Ni4Pt4Cu (I4/mmm) by SOGGA (remark: doubtful: it includes the strain energy of another functional's geometry) -> mixing energy relative to Ni8Cu and Pt8Cu in the I4/mmm structure -8.880 meV atom⁻¹